Crystal & Case & Functional & Remark & Result \\
\hline
amorphous Al2O3 with 7.2 OH per nm² & reaction [C5H9O2]* + MoCl5 → Cl* + [C5H9O2]MoCl4 at a full inhibitor layer of pivalic acid (bound by tBuCOOH + OH* → C5H9O2* + H2O; 3.6 per nm²), less one molecule per cell,, 1.11 nm² cell & HSE06-D3(BJ)//r²SCAN+rVV10 & not checked against measurements; one patch of a glass that a learned potential made; the slab has a lower form & overall energy change of reaction from isolated reactants to isolated products 0.14 eV \\
H transfer from CH$_3$OH* to hfac* to form Hhfac* and CH$_3$O* on the Ru(0001) surface & Hhfac: hexafluoroacetylacetone (enol), hfac: hexafluoroacetylacetonate & rev-vdW-DF2 & not checked against measurements & energy of reaction with all species adsorbed separately -0.22 eV \\